crystal; symmetry; system; functional; result
tetragonal PbS2 (lead disulfide); #140; under biaxial strain of +0.5% in the (100) plane; r2SCAN; "strain-induced change in total energy 0.208 meV/atom; mean in-plane stress (negative in compression) 0.312 GPa"
Bi2O2Se; I4/mmm; -3% uniaxial strain along [001]; PBE+D3(BJ); "strain-induced change in total energy 5.922 meV/atom; σ (uniaxial, tension positive) -3.395 GPa"
monoclinic HfTi3O8; #8; under biaxial strain of -1.5% in the (100) plane; MACE-MPA-0+D3(BJ) (machine-learned potential); "strain-induced change in total energy 4.350 meV/atom; mean in-plane stress (negative in compression) -3.686 GPa"
trigonal ZrS2 (zirconium(IV) sulfide); #164; under biaxial strain of -0.5% in the (0001) plane; PET-OMat-S+D3(BJ) (machine-learned potential); "strain-induced change in total energy 0.473 meV/atom; mean in-plane stress (negative in compression) -0.720 GPa"
orthorhombic Cu2NiSn; #38; ε = +2.25% along [100], all other strain components zero; PET-OMAD-S (machine-learned potential); "strain-induced change in total energy 4.370 meV/atom; σ (uniaxial, tension positive) 4.492 GPa"
D023 ZrAl3; I4/mmm; +4.5% biaxial strain in the (001) plane; PET-MAD-S 1.6 (machine-learned potential); "strain-induced change in total energy 44.52 meV/atom; mean in-plane stress (negative in compression) 8.663 GPa"
rutile tungsten(IV) oxide; #136; under biaxial strain of +2.4% in the (001) plane; LDA; "strain-induced change in total energy 27.53 meV/atom; mean in-plane stress (negative in compression) 16.72 GPa"
tetragonal BaSrW2O8; #82; under biaxial strain of +1.5% in the (001) plane; PET-OMat-S (machine-learned potential); "strain-induced change in total energy 2.438 meV/atom; mean in-plane stress (negative in compression) 1.527 GPa"